DFT results

According to HSE06, a F$_{\mathrm{O}}$ center in monoclinic HfO$_{2}$ (charge 0, spin 1/2, on the O site with 3 Hf at a mean 2.08 Å, about C1 symmetry, nucleus: Hf with 7 O at 2.04 to 2.26 Å, 5.66 Å from the atom with the most spin) (remark: hardly checked against measurements for such a metal; the orbital term is left out, and may be large; the isotropic part lacks core polarization) has a hafnium-177 hyperfine interaction tensor eigenvalue closest to zero of 16.7 MHz, a ¹⁷⁷Hf principal hyperfine coupling constant (middle by magnitude) of 17.7 MHz and a ¹⁷⁷Hf HFC principal value A$_{ii}$ (greatest in magnitude) of 18.2 MHz.